Calculated properties

At the RPA@r2SCAN level, PtCd3Ag [Cm] shows an energy of mixing ΔE_mix (reference states: PtAg4 and PtCd4, both in space group I4/m) of -47.02 meV atom⁻¹. According to SOGGA, PtCd2Ag2 [Cm] (remark: doubtful: it includes the strain energy of another functional's geometry) has an energy of mixing ΔE_mix (reference states: PtAg4 and PtCd4, both in space group I4/m) of -58.46 meV atom⁻¹.